Relaxed structures from a DFT study of Si2Cl6 adsorbed on Si-terminated CoSi2(111) precovered with 2.7 (EtCp) per nm²

They can include metastable forms and reference structures, such as a clean host or a free molecule. Learned potentials proposed many of the starting structures, and made any amorphous part.

A slab (C28Co48H36Si96), relaxed in rev-vdW-DF2 with the first 72 atoms held:
208
Lattice="13.1029 0 0 -6.5515 11.3475 0 0 0 32.5" pbc="T T F"
Si 4.368 0 6
Si 10.919 0 6
Si 1.092 1.891 6
Si 7.643 1.891 6
Si -2.184 3.783 6
Si 4.368 3.783 6
Si 1.092 5.674 6
Si 7.643 5.674 6
Si -2.184 7.565 6
Si 4.368 7.565 6
Si -5.46 9.456 6
Si 1.092 9.456 6
Co 2.184 0 6.772
Co 8.735 0 6.772
Co -1.092 1.891 6.772
Co 5.46 1.891 6.772
Co 2.184 3.783 6.772
Co 8.735 3.783 6.772
Co -1.092 5.674 6.772
Co 5.459 5.674 6.772
Co -4.368 7.565 6.772
Co 2.184 7.565 6.772
Co -1.092 9.456 6.772
Co 5.459 9.456 6.772
Si 0 0 7.544
Si 6.551 0 7.544
Si 3.276 1.891 7.544
Si 9.827 1.891 7.544
Si 0 3.783 7.544
Si 6.551 3.783 7.544
Si -3.276 5.674 7.544
Si 3.276 5.674 7.544
Si 0 7.565 7.544
Si 6.551 7.565 7.544
Si -3.276 9.456 7.544
Si 3.276 9.456 7.544
Si 2.184 0 9.088
Si 8.735 0 9.088
Si -1.092 1.891 9.088
Si 5.46 1.891 9.088
Si 2.184 3.783 9.088
Si 8.735 3.783 9.088
Si -1.092 5.674 9.088
Si 5.459 5.674 9.088
Si -4.368 7.565 9.088
Si 2.184 7.565 9.088
Si -1.092 9.456 9.088
Si 5.459 9.456 9.088
Co 0 0 9.861
Co 6.551 0 9.861
Co 3.276 1.891 9.861
Co 9.827 1.891 9.861
Co 0 3.783 9.861
Co 6.551 3.783 9.861
Co -3.276 5.674 9.861
Co 3.276 5.674 9.861
Co 0 7.565 9.861
Co 6.551 7.565 9.861
Co -3.276 9.456 9.861
Co 3.276 9.456 9.861
Si 4.368 0 10.633
Si 10.919 0 10.633
Si 1.092 1.891 10.633
Si 7.643 1.891 10.633
Si -2.184 3.783 10.633
Si 4.368 3.783 10.633
Si 1.092 5.674 10.633
Si 7.643 5.674 10.633
Si -2.184 7.565 10.633
Si 4.368 7.565 10.633
Si -5.46 9.456 10.633
Si 1.092 9.456 10.633
Si 6.546 0.003 12.18
Si 13.079 0.003 12.185
Si 3.285 1.913 12.171
Si 9.831 1.893 12.17
Si -0.007 3.792 12.168
Si 6.57 3.76 12.181
Si 3.27 5.677 12.18
Si 9.803 5.677 12.185
Si 0.009 7.587 12.171
Si 6.555 7.567 12.17
Si 3.294 9.433 12.181
Si -3.283 9.466 12.168
Co 4.358 0.014 12.943
Co 1.096 1.899 12.932
Co 10.91 3.786 12.943
Co 1.083 5.688 12.943
Co -2.179 7.573 12.932
Co 7.634 9.46 12.943
Co 7.666 1.864 12.962
Co 4.394 3.812 12.955
Co 7.607 5.668 12.971
Co 4.39 7.538 12.961
Co 1.118 9.486 12.956
Co 4.331 11.341 12.971
Si 2.178 0.008 13.696
Si -1.091 1.898 13.658
Si 5.465 1.895 13.677
Si 2.184 3.792 13.655
Si 8.736 3.781 13.698
Si -1.098 5.682 13.696
Si -4.367 7.572 13.659
Si 2.189 7.569 13.677
Si -1.092 9.466 13.655
Si 5.46 9.454 13.698
Si 8.737 0.005 13.81
Si 5.462 5.679 13.809
Si 4.288 0.003 15.26
Si 10.861 0.028 15.29
Si 1.128 1.885 15.256
Si 7.701 1.859 15.27
Si -2.155 3.81 15.259
Si 4.401 3.816 15.268
Si 1.012 5.677 15.26
Si 7.586 5.702 15.29
Si 4.425 7.533 15.27
Si -2.148 7.559 15.255
Si -5.431 9.484 15.259
Si 1.126 9.489 15.268
Co -1.069 1.907 15.922
Co 5.48 1.905 15.947
Co 2.208 3.771 15.92
Co -4.344 7.581 15.923
Co 2.205 7.579 15.948
Co -1.067 9.444 15.92
Co 8.73 3.79 15.985
Co 5.455 9.463 15.985
Co 2.139 0.012 16.064
Co -1.137 5.686 16.063
Co 8.726 0.029 16.326
Co 5.45 5.703 16.325
Si 13.05 0.015 16.571
Si 6.575 3.735 16.623
Si 3.14 5.664 16.563
Si 9.774 5.689 16.572
Si 3.3 9.409 16.623
Si -0.136 11.338 16.564
Si 0.058 3.751 16.738
Si -3.218 9.425 16.739
Si 3.331 1.938 16.75
Si 9.921 2.006 16.785
Si 0.055 7.611 16.751
Si 6.645 7.679 16.785
C 2.091 0.025 18.14
C -1.187 5.697 18.139
C 8.587 0.794 18.287
C 5.311 6.466 18.287
H 7.577 1.184 18.436
H 4.301 6.857 18.435
C -0.355 4.463 18.528
C 5.671 5.08 18.502
C -3.628 10.139 18.529
C 2.394 10.755 18.504
H 1.11 0.012 18.647
C 2.912 1.253 18.558
H -2.167 5.683 18.647
C -0.366 6.924 18.557
C 9.75 1.635 18.733
H 4.908 4.316 18.679
C 6.474 7.308 18.732
H 1.632 9.991 18.679
H 2.348 2.039 19.09
H 5.615 2.14 19.149
H -0.926 3.69 19.067
H -0.93 7.71 19.089
H -4.198 9.367 19.07
H -0.448 1.496 19.215
C 6.953 5.085 19.204
H -3.725 7.17 19.215
H 2.336 7.811 19.151
C 3.677 10.759 19.205
C 4.073 0.706 19.312
C 10.698 0.69 19.347
H 9.542 2.577 19.255
C 0.799 5.018 19.275
C 0.795 6.376 19.313
C 7.422 6.363 19.346
H 6.266 8.25 19.255
C -2.473 10.696 19.274
H 7.467 4.182 19.534
H 4.191 9.856 19.535
H 1.569 4.387 19.724
H -1.702 10.065 19.722
C 11.972 1.115 20.002
C 5.074 1.607 19.96
C 8.696 6.789 20.002
C 1.796 7.277 19.962
H 9.647 4.831 20.183
H 6.371 10.504 20.183
H 6.656 0.152 20.357
H 3.378 5.821 20.356
H 4.532 2.4 20.512
H 1.254 8.068 20.515
H 11.764 1.987 20.651
H 8.487 7.66 20.651
C 12.669 0.024 20.813
C 9.393 5.698 20.813
C 6.072 0.919 20.889
C 2.794 6.587 20.888
H 0.503 0.399 21.25
H 6.784 1.646 21.307
H -2.773 6.073 21.251
H 3.506 7.313 21.308
H 8.749 5.34 21.63
H 5.474 11.014 21.63
H 5.557 0.426 21.727
H 2.279 6.092 21.726

A slab (C28Co48H36Si96), relaxed in rev-vdW-DF2 with the first 72 atoms held:
208
Lattice="13.1029 0 0 -6.5515 11.3475 0 0 0 32.5" pbc="T T F"
Si 4.368 0 6
Si 10.919 0 6
Si 1.092 1.891 6
Si 7.643 1.891 6
Si -2.184 3.783 6
Si 4.368 3.783 6
Si 1.092 5.674 6
Si 7.643 5.674 6
Si -2.184 7.565 6
Si 4.368 7.565 6
Si -5.46 9.456 6
Si 1.092 9.456 6
Co 2.184 0 6.772
Co 8.735 0 6.772
Co -1.092 1.891 6.772
Co 5.46 1.891 6.772
Co 2.184 3.783 6.772
Co 8.735 3.783 6.772
Co -1.092 5.674 6.772
Co 5.459 5.674 6.772
Co -4.368 7.565 6.772
Co 2.184 7.565 6.772
Co -1.092 9.456 6.772
Co 5.459 9.456 6.772
Si 0 0 7.544
Si 6.551 0 7.544
Si 3.276 1.891 7.544
Si 9.827 1.891 7.544
Si 0 3.783 7.544
Si 6.551 3.783 7.544
Si -3.276 5.674 7.544
Si 3.276 5.674 7.544
Si 0 7.565 7.544
Si 6.551 7.565 7.544
Si -3.276 9.456 7.544
Si 3.276 9.456 7.544
Si 2.184 0 9.088
Si 8.735 0 9.088
Si -1.092 1.891 9.088
Si 5.46 1.891 9.088
Si 2.184 3.783 9.088
Si 8.735 3.783 9.088
Si -1.092 5.674 9.088
Si 5.459 5.674 9.088
Si -4.368 7.565 9.088
Si 2.184 7.565 9.088
Si -1.092 9.456 9.088
Si 5.459 9.456 9.088
Co 0 0 9.861
Co 6.551 0 9.861
Co 3.276 1.891 9.861
Co 9.827 1.891 9.861
Co 0 3.783 9.861
Co 6.551 3.783 9.861
Co -3.276 5.674 9.861
Co 3.276 5.674 9.861
Co 0 7.565 9.861
Co 6.551 7.565 9.861
Co -3.276 9.456 9.861
Co 3.276 9.456 9.861
Si 4.368 0 10.633
Si 10.919 0 10.633
Si 1.092 1.891 10.633
Si 7.643 1.891 10.633
Si -2.184 3.783 10.633
Si 4.368 3.783 10.633
Si 1.092 5.674 10.633
Si 7.643 5.674 10.633
Si -2.184 7.565 10.633
Si 4.368 7.565 10.633
Si -5.46 9.456 10.633
Si 1.092 9.456 10.633
Si 6.529 0.004 12.179
Si 13.081 0.004 12.179
Si 3.285 1.911 12.17
Si 9.836 1.911 12.17
Si 0.01 3.767 12.174
Si 6.561 3.767 12.174
Si 3.253 5.678 12.179
Si 9.805 5.678 12.179
Si 0.009 7.585 12.17
Si 6.561 7.585 12.17
Si -3.266 9.441 12.174
Si 3.285 9.441 12.174
Co 4.333 0.005 12.953
Co 10.884 0.005 12.952
Co 1.113 1.868 12.953
Co 7.664 1.868 12.953
Co -2.174 3.808 12.95
Co 4.377 3.808 12.95
Co 1.057 5.679 12.952
Co 7.609 5.679 12.952
Co -2.163 7.542 12.953
Co 4.388 7.542 12.953
Co -5.45 9.482 12.95
Co 1.101 9.482 12.95
Si -1.09 1.897 13.662
Si 5.462 1.897 13.661
Si 2.18 3.789 13.672
Si 8.732 3.789 13.672
Si -4.366 7.571 13.662
Si 2.186 7.571 13.661
Si -1.095 9.463 13.672
Si 5.456 9.463 13.672
Si 2.184 0.004 13.777
Si 8.736 0.004 13.777
Si -1.092 5.678 13.777
Si 5.46 5.678 13.777
Si 4.309 0.027 15.26
Si 10.86 0.026 15.26
Si 1.156 1.849 15.259
Si 7.708 1.848 15.259
Si -2.155 3.82 15.252
Si 4.396 3.82 15.252
Si 1.033 5.7 15.26
Si 7.585 5.7 15.26
Si -2.119 7.522 15.259
Si 4.432 7.522 15.259
Si -5.431 9.494 15.251
Si 1.121 9.494 15.252
Co -1.062 1.913 15.929
Co 5.489 1.913 15.929
Co -4.338 7.587 15.929
Co 2.213 7.587 15.929
Co 2.187 3.78 15.951
Co 8.739 3.78 15.951
Co -1.089 9.454 15.951
Co 5.463 9.454 15.951
Co 2.181 0.016 16.296
Co 8.733 0.016 16.296
Co -1.094 5.69 16.296
Co 5.457 5.69 16.296
Si 6.435 0.005 16.553
Si 12.986 0.005 16.553
Si 0.041 3.735 16.61
Si 6.592 3.735 16.611
Si 3.159 5.679 16.553
Si 9.711 5.679 16.553
Si -3.235 9.409 16.61
Si 3.317 9.409 16.611
Si 3.364 2.005 16.763
Si 9.915 2.005 16.763
Si 0.088 7.679 16.762
Si 6.639 7.679 16.763
C 2.011 0.68 18.244
C 8.563 0.678 18.244
C -1.264 6.355 18.245
C 5.287 6.352 18.244
C -0.754 5.002 18.441
C 5.8 4.999 18.439
C -4.03 10.674 18.44
C 2.523 10.672 18.439
H 0.981 0.944 18.493
H 7.532 0.941 18.493
H -2.295 6.62 18.491
H 4.257 6.614 18.494
C 3.085 1.634 18.692
C 9.636 1.633 18.692
H -1.454 4.191 18.677
H 5.101 4.188 18.677
C -0.19 7.309 18.692
C 6.36 7.307 18.692
H -4.73 9.864 18.676
H 1.824 9.862 18.676
H 2.78 2.552 19.211
H 9.33 2.55 19.211
C 0.516 5.146 19.166
C 7.069 5.145 19.165
H -0.495 8.227 19.21
H 6.054 8.224 19.211
C -2.76 10.818 19.165
C 3.793 10.818 19.165
C 4.11 0.789 19.331
C 10.661 0.789 19.331
H -0.647 1.909 19.264
H 5.906 1.907 19.264
C 0.834 6.465 19.331
C 7.385 6.464 19.331
H -3.922 7.584 19.265
H 2.63 7.583 19.265
H 1.123 4.301 19.492
H 7.679 4.301 19.49
H -2.151 9.974 19.49
H 4.402 9.974 19.491
C 5.3 1.37 20.022
C 11.851 1.371 20.022
C 2.024 7.045 20.023
C 8.575 7.046 20.023
H 3.255 5.245 20.102
H 9.807 5.246 20.102
H -0.021 10.917 20.103
H 6.531 10.918 20.1
H 4.951 2.159 20.717
H 11.502 2.158 20.718
H 1.676 7.833 20.718
H 8.226 7.833 20.718
C 6.16 0.358 20.776
C 12.711 0.359 20.774
C 2.884 6.034 20.776
C 9.436 6.034 20.775
H 0.484 0.844 21.23
H 7.035 0.844 21.231
H -2.792 6.52 21.231
H 3.76 6.519 21.231
H 2.308 5.546 21.576
H 8.859 5.546 21.576
H -0.969 11.219 21.577
H 5.584 11.218 21.574

A slab (C28Co48H36Si96), relaxed in rev-vdW-DF2 with the first 72 atoms held:
208
Lattice="13.1029 0 0 -6.5515 11.3475 0 0 0 32.5" pbc="T T F"
Si 4.368 0 6
Si 10.919 0 6
Si 1.092 1.891 6
Si 7.643 1.891 6
Si -2.184 3.783 6
Si 4.368 3.783 6
Si 1.092 5.674 6
Si 7.643 5.674 6
Si -2.184 7.565 6
Si 4.368 7.565 6
Si -5.46 9.456 6
Si 1.092 9.456 6
Co 2.184 0 6.772
Co 8.735 0 6.772
Co -1.092 1.891 6.772
Co 5.46 1.891 6.772
Co 2.184 3.783 6.772
Co 8.735 3.783 6.772
Co -1.092 5.674 6.772
Co 5.459 5.674 6.772
Co -4.368 7.565 6.772
Co 2.184 7.565 6.772
Co -1.092 9.456 6.772
Co 5.459 9.456 6.772
Si 0 0 7.544
Si 6.551 0 7.544
Si 3.276 1.891 7.544
Si 9.827 1.891 7.544
Si 0 3.783 7.544
Si 6.551 3.783 7.544
Si -3.276 5.674 7.544
Si 3.276 5.674 7.544
Si 0 7.565 7.544
Si 6.551 7.565 7.544
Si -3.276 9.456 7.544
Si 3.276 9.456 7.544
Si 2.184 0 9.088
Si 8.735 0 9.088
Si -1.092 1.891 9.088
Si 5.46 1.891 9.088
Si 2.184 3.783 9.088
Si 8.735 3.783 9.088
Si -1.092 5.674 9.088
Si 5.459 5.674 9.088
Si -4.368 7.565 9.088
Si 2.184 7.565 9.088
Si -1.092 9.456 9.088
Si 5.459 9.456 9.088
Co 0 0 9.861
Co 6.551 0 9.861
Co 3.276 1.891 9.861
Co 9.827 1.891 9.861
Co 0 3.783 9.861
Co 6.551 3.783 9.861
Co -3.276 5.674 9.861
Co 3.276 5.674 9.861
Co 0 7.565 9.861
Co 6.551 7.565 9.861
Co -3.276 9.456 9.861
Co 3.276 9.456 9.861
Si 4.368 0 10.633
Si 10.919 0 10.633
Si 1.092 1.891 10.633
Si 7.643 1.891 10.633
Si -2.184 3.783 10.633
Si 4.368 3.783 10.633
Si 1.092 5.674 10.633
Si 7.643 5.674 10.633
Si -2.184 7.565 10.633
Si 4.368 7.565 10.633
Si -5.46 9.456 10.633
Si 1.092 9.456 10.633
Si 6.546 0.003 12.18
Si 13.08 0.003 12.186
Si 3.285 1.913 12.171
Si 9.832 1.893 12.17
Si -0.007 3.792 12.168
Si 6.571 3.759 12.181
Si 3.271 5.676 12.18
Si 9.804 5.677 12.186
Si 0.009 7.587 12.171
Si 6.556 7.566 12.17
Si 3.295 9.433 12.181
Si -3.282 9.466 12.168
Co 4.359 0.013 12.943
Co 1.097 1.899 12.932
Co 10.911 3.785 12.943
Co 1.083 5.687 12.943
Co -2.179 7.572 12.932
Co 7.635 9.459 12.943
Co 7.667 1.863 12.962
Co 4.394 3.812 12.955
Co 7.608 5.667 12.971
Co 4.391 7.537 12.962
Co 1.118 9.485 12.955
Co 4.332 11.341 12.971
Si 2.179 0.008 13.696
Si -1.09 1.898 13.658
Si 5.466 1.895 13.677
Si 2.184 3.792 13.655
Si 8.737 3.781 13.699
Si -1.097 5.682 13.697
Si -4.366 7.571 13.658
Si 2.19 7.569 13.676
Si -1.092 9.465 13.656
Si 5.461 9.454 13.698
Si 8.738 0.004 13.809
Si 5.463 5.678 13.809
Si 4.29 0.002 15.261
Si 10.863 0.028 15.29
Si 1.13 1.885 15.256
Si 7.703 1.858 15.271
Si -2.154 3.81 15.26
Si 4.403 3.814 15.268
Si 1.014 5.676 15.261
Si 7.587 5.701 15.29
Si 4.428 7.532 15.271
Si -2.146 7.558 15.257
Si -5.429 9.484 15.259
Si 1.126 9.488 15.267
Co -1.067 1.907 15.923
Co 5.482 1.905 15.948
Co 2.211 3.77 15.92
Co -4.343 7.58 15.923
Co 2.206 7.578 15.946
Co -1.066 9.443 15.921
Co 8.732 3.788 15.986
Co 5.456 9.463 15.984
Co 2.141 0.012 16.064
Co -1.135 5.685 16.066
Co 8.726 0.027 16.325
Co 5.451 5.702 16.327
Si 13.052 0.015 16.57
Si 6.576 3.734 16.625
Si 3.141 5.664 16.563
Si 9.775 5.688 16.571
Si 3.3 9.408 16.622
Si -0.135 11.337 16.564
Si 0.06 3.751 16.74
Si -3.216 9.424 16.74
Si 3.333 1.937 16.753
Si 9.923 2.004 16.786
Si 0.057 7.611 16.753
Si 6.647 7.68 16.785
C 2.091 0.024 18.14
C -1.18 5.697 18.142
C 8.591 0.782 18.286
C 5.309 6.464 18.286
H 7.581 1.169 18.444
H 4.299 6.853 18.437
C -0.349 4.462 18.531
C 5.671 5.078 18.501
C -3.631 10.137 18.529
C 2.402 10.743 18.496
H 1.109 0.012 18.644
C 2.913 1.25 18.56
H -2.161 5.684 18.646
C -0.357 6.924 18.56
C 9.753 1.624 18.733
H 4.909 4.313 18.679
C 6.472 7.307 18.732
H 1.641 9.978 18.676
H 2.348 2.036 19.092
H -0.92 3.691 19.072
H -0.922 7.709 19.095
H -4.204 9.365 19.067
H -0.446 1.491 19.215
H 5.616 2.134 19.163
C 6.953 5.084 19.205
H -3.728 7.172 19.218
H 2.347 7.807 19.154
C 3.685 10.748 19.199
C 4.071 0.7 19.318
C 10.703 0.679 19.344
H 9.545 2.564 19.26
C 0.806 5.018 19.277
C 0.803 6.375 19.315
C 7.42 6.363 19.348
H 6.262 8.248 19.256
C -2.479 10.69 19.279
H 7.466 4.181 19.537
H 4.199 9.844 19.528
H 1.575 4.386 19.727
H -1.71 10.058 19.73
C 11.977 1.106 20.001
C 5.073 1.598 19.97
C 8.692 6.79 20.005
C 1.805 7.275 19.964
H 9.644 4.833 20.185
H 6.376 10.494 20.175
H 6.652 0.14 20.364
H 3.381 5.815 20.365
H 4.532 2.389 20.525
H 1.264 8.069 20.515
H 11.767 1.974 20.653
H 8.483 7.661 20.654
C 12.677 0.014 20.807
C 9.391 5.701 20.815
C 6.068 0.904 20.898
C 2.8 6.585 20.894
H 0.512 0.388 21.243
H 6.779 1.629 21.322
H -2.775 6.076 21.252
H 3.515 7.311 21.31
H 8.749 5.343 21.634
H 5.484 11.002 21.627
H 5.551 0.407 21.732
H 2.284 6.096 21.734

A slab (C28Co48H36Si96), relaxed in rev-vdW-DF2 with the first 72 atoms held:
208
Lattice="13.1029 0 0 -6.5515 11.3475 0 0 0 32.5" pbc="T T F"
Si 4.368 0 6
Si 10.919 0 6
Si 1.092 1.891 6
Si 7.643 1.891 6
Si -2.184 3.783 6
Si 4.368 3.783 6
Si 1.092 5.674 6
Si 7.643 5.674 6
Si -2.184 7.565 6
Si 4.368 7.565 6
Si -5.46 9.456 6
Si 1.092 9.456 6
Co 2.184 0 6.772
Co 8.735 0 6.772
Co -1.092 1.891 6.772
Co 5.46 1.891 6.772
Co 2.184 3.783 6.772
Co 8.735 3.783 6.772
Co -1.092 5.674 6.772
Co 5.459 5.674 6.772
Co -4.368 7.565 6.772
Co 2.184 7.565 6.772
Co -1.092 9.456 6.772
Co 5.459 9.456 6.772
Si 0 0 7.544
Si 6.551 0 7.544
Si 3.276 1.891 7.544
Si 9.827 1.891 7.544
Si 0 3.783 7.544
Si 6.551 3.783 7.544
Si -3.276 5.674 7.544
Si 3.276 5.674 7.544
Si 0 7.565 7.544
Si 6.551 7.565 7.544
Si -3.276 9.456 7.544
Si 3.276 9.456 7.544
Si 2.184 0 9.088
Si 8.735 0 9.088
Si -1.092 1.891 9.088
Si 5.46 1.891 9.088
Si 2.184 3.783 9.088
Si 8.735 3.783 9.088
Si -1.092 5.674 9.088
Si 5.459 5.674 9.088
Si -4.368 7.565 9.088
Si 2.184 7.565 9.088
Si -1.092 9.456 9.088
Si 5.459 9.456 9.088
Co 0 0 9.861
Co 6.551 0 9.861
Co 3.276 1.891 9.861
Co 9.827 1.891 9.861
Co 0 3.783 9.861
Co 6.551 3.783 9.861
Co -3.276 5.674 9.861
Co 3.276 5.674 9.861
Co 0 7.565 9.861
Co 6.551 7.565 9.861
Co -3.276 9.456 9.861
Co 3.276 9.456 9.861
Si 4.368 0 10.633
Si 10.919 0 10.633
Si 1.092 1.891 10.633
Si 7.643 1.891 10.633
Si -2.184 3.783 10.633
Si 4.368 3.783 10.633
Si 1.092 5.674 10.633
Si 7.643 5.674 10.633
Si -2.184 7.565 10.633
Si 4.368 7.565 10.633
Si -5.46 9.456 10.633
Si 1.092 9.456 10.633
Si 6.53 0.002 12.181
Si 13.08 0.009 12.181
Si 3.283 1.919 12.172
Si 9.829 1.894 12.166
Si 0.006 3.773 12.169
Si 6.574 3.767 12.179
Si 3.274 5.679 12.178
Si 9.809 5.673 12.183
Si 0.012 7.579 12.169
Si 6.566 7.584 12.174
Si 3.286 9.432 12.177
Si -3.279 9.464 12.173
Co 10.917 3.78 12.934
Co 1.088 5.679 12.934
Co -2.177 7.571 12.914
Co 4.332 0.015 12.959
Co 1.11 1.874 12.976
Co 7.664 1.864 12.954
Co 4.394 3.812 12.952
Co 7.615 5.677 12.968
Co 4.396 7.539 12.963
Co -5.454 9.489 12.96
Co 1.106 9.481 12.952
Co 4.329 11.34 12.955
Si 5.467 1.898 13.669
Si 12.007 1.891 13.652
Si 2.189 3.793 13.661
Si 8.739 3.781 13.695
Si -1.091 5.676 13.682
Si -4.362 7.577 13.667
Si 2.188 7.567 13.669
Si -1.096 9.465 13.665
Si 5.457 9.461 13.68
Si 2.182 0.009 13.787
Si 8.733 0.001 13.786
Si 5.471 5.679 13.801
Si -2.149 3.812 15.247
Si -2.143 7.543 15.208
Si 4.314 0.024 15.264
Si 10.862 0.029 15.263
Si 1.16 1.863 15.303
Si 7.715 1.862 15.259
Si 4.416 3.824 15.259
Si 1.018 5.675 15.252
Si 7.595 5.695 15.287
Si 4.43 7.517 15.273
Si -5.429 9.488 15.262
Si 1.116 9.482 15.258
Co -1.055 1.908 15.91
Co 5.499 1.908 15.939
Co 2.216 3.777 15.923
Co -4.338 7.579 15.943
Co 2.206 7.58 15.939
Co -1.086 9.442 15.948
Co 8.745 3.786 15.982
Co 5.46 9.454 15.961
Co -1.138 5.697 16.05
Co 2.193 0.001 16.295
Co 8.736 0.024 16.289
Co 5.46 5.692 16.334
Si 12.997 0.008 16.549
Si -0.116 11.34 16.55
Si 6.598 3.732 16.632
Si 3.15 5.671 16.563
Si 9.783 5.682 16.583
Si -3.224 9.396 16.627
Si 3.303 9.408 16.603
Si 0.057 3.76 16.725
Si 0.064 7.61 16.749
Si 3.367 2.003 16.761
Si 9.933 2.005 16.782
Si 6.64 7.678 16.775
C -1.223 5.718 18.121
C 2.033 0.639 18.249
C 8.599 0.727 18.241
C 5.292 6.417 18.291
H 7.583 1.077 18.436
C -3.975 10.64 18.43
C 2.446 10.685 18.427
H 1.002 0.872 18.524
C -0.408 4.47 18.509
C 5.752 5.058 18.51
H 4.264 6.734 18.486
C -0.381 6.934 18.547
H -2.198 5.719 18.642
H 1.69 9.919 18.627
C 3.09 1.613 18.689
C 9.733 1.592 18.72
H 5.04 4.253 18.719
C 6.401 7.339 18.715
H -4.661 9.825 18.692
H -1.001 3.7 19.027
H -0.94 7.728 19.074
C -2.701 10.812 19.147
H 5.91 1.94 19.237
H 2.771 2.523 19.214
C 7.038 5.16 19.206
H -3.789 7.388 19.17
H 2.324 7.772 19.176
H 6.134 8.271 19.228
C 3.713 10.72 19.165
C 10.687 0.66 19.345
C 4.138 0.789 19.317
H 9.489 2.517 19.258
C 0.733 5.008 19.288
C 0.756 6.364 19.323
C 7.412 6.469 19.341
H -0.555 1.668 19.352
H 7.619 4.297 19.532
H 4.246 9.827 19.493
H -2.07 9.98 19.461
H 1.482 4.365 19.757
C 5.32 1.395 20.001
C 8.652 7.01 19.977
C 1.768 7.246 19.981
H 6.488 10.6 19.991
C 11.912 1.115 20.068
H 0.028 10.963 20.081
H 9.699 5.116 20.288
H 3.321 5.76 20.377
H 1.239 8.046 20.534
H 8.385 7.904 20.573
C 12.715 -0.001 20.733
H 4.96 2.179 20.694
C 6.203 0.402 20.752
H 11.618 1.869 20.823
C 9.407 6.013 20.856
C 2.749 6.535 20.91
H 0.514 0.398 21.22
H 7.075 0.905 21.196
H -2.777 6.462 21.259
H 3.474 7.247 21.333
H 5.564 10.826 21.494
H -0.909 11.258 21.562
H 8.785 5.683 21.701
H 2.223 6.048 21.745
